Calculated properties

Formula & Space group & Case & Functional & Result \\
\hline
V$_{3}$Fe$_{2}$ & P4/mmm & - & PBEsol+DMFT & largest lasting moment of a d shell in the paramagnet 0.717 μB; largest instantaneous moment of a d shell 1.880 μB; mass enhancement of the quasiparticles 1.690 \\
Pd8TeSe & C2 & +2% biaxial strain in the (001) plane, other dimensions held & PBEsol+DMFT & largest lasting moment of a d shell in the paramagnet 0.042 μB; largest instantaneous moment of a d shell 0.708 μB; mass enhancement of the quasiparticles 1.087 \\
D019 WCo$_{3}$ & - & biaxially strained by +1.2% in the (0001) plane & PBEsol+DMFT & largest lasting moment of a d shell in the paramagnet 0.218 μB; largest instantaneous moment of a d shell 1.460 μB; mass enhancement of the quasiparticles 1.495 \\
La3Rh2InGa2 & Amm2 & - & PBEsol+DMFT & largest lasting moment of a d shell in the paramagnet 0.041 μB; largest instantaneous moment of a d shell 1.183 μB; mass enhancement of the quasiparticles 1.027 \\
W$_{3}$Co$_{2}$Al$_{3}$ & P$\bar{6}$2m & - & PBEsol+DMFT & largest lasting moment of a d shell in the paramagnet 0.149 μB; largest instantaneous moment of a d shell 1.460 μB; mass enhancement of the quasiparticles 1.129 \\
GaVO$_{4}$ & Cmcm & -1.5% uniaxial strain parallel to [100] & PBEsol+DMFT & largest lasting moment of a d shell in the paramagnet 0.035 μB; largest instantaneous moment of a d shell 1.473 μB \\
Ti$_{4}$AgAl$_{5}$ & P4/mmm & - & PBEsol+DMFT & largest lasting moment of a d shell in the paramagnet 0.300 μB; largest instantaneous moment of a d shell 1.656 μB; mass enhancement of the quasiparticles 1.252 \\
Co2Ag2Cu3 & R3m & at 6 GPa & PBEsol+DMFT & largest lasting moment of a d shell in the paramagnet 1.145 μB; largest instantaneous moment of a d shell 1.701 μB; mass enhancement of the quasiparticles 3.081 \\